Simulation summary

compound	space group	system	method	remark	calculated E<sub>gap</sub> at the surface [eV]
Cu<sub>2</sub>InGaO<sub>4</sub>(10-10) surface	P-3m1, #164	CuO<sub>2</sub>-terminated, with InGa beneath	r2SCAN	-	0.80
CaSi2B2O8	Pnma	(001) surface, ending in CaB2O3 over 2 O	r2SCAN	-	5.45
hexagonal Li2O2	P63/mmc	(0001) surface, ending in half a plane of Li over O	r2SCAN	-	2.37
Ba<sub>4</sub>ZrN<sub>4</sub>(-113) surface	P-1, #2	BaN-terminated, with Ba<sub>2</sub>ZrN<sub>2</sub>, BaN and BaN beneath	r2SCAN	-	0.37
YInTeSe	R3m	(11-20) surface, ending in YInTeSe over YInTeSe	r2SCAN+rVV10	-	0.59
HgZnTe<sub>2</sub>(010) surface	Pmc2<sub>1</sub>, #26	HgTe-terminated, with Zn beneath	r2SCAN+rVV10	-	0.55
BaMg<sub>2</sub>Bi<sub>2</sub>(0001) surface	P-3m1, #164	terminated by half a layer of Ba, with Bi beneath	r2SCAN+rVV10	The ionisation energy lies outside the usual range, so it may be wrong	0.57
SrGeS<sub>3</sub>(001) surface	C2/m, #12	SrS<sub>3</sub>-terminated, with 2 Ge beneath	r2SCAN+rVV10	-	2.28
In3AlSb4	P-43m	(210) surface, ending in half a plane of In over Sb	r2SCAN+rVV10	-	0.24
Ca<sub>2</sub>NBr(10-11) surface	R-3m, #166	terminated by half a layer of Br, with Ca beneath	r2SCAN	-	2.42
C<sub>2</sub>H<sub>5</sub>CdN<sub>3</sub>O<sub>5</sub>S(1-12) surface	P-1, #2	O-terminated, with HO beneath	r2SCAN+rVV10	-	4.36
BaO(11-20) surface	P6<sub>3</sub>/mmc, #194	BaO-terminated, with BaO beneath	r2SCAN+rVV10	-	1.97